Computed values

| Formula | Functional | Result |
|---|---|---|
| BaTiSi₃O₉(0001) covered by AuSn(101̄0) | r²SCAN+rVV10 | shortest interatomic distance across the interface 1.99 Å |
| Im-3m K(111) on P63/mmc Na3As(0001) | r²SCAN+rVV10 | shortest interatomic distance across the interface 3.46 Å; interfacial dipole 0.432 eV |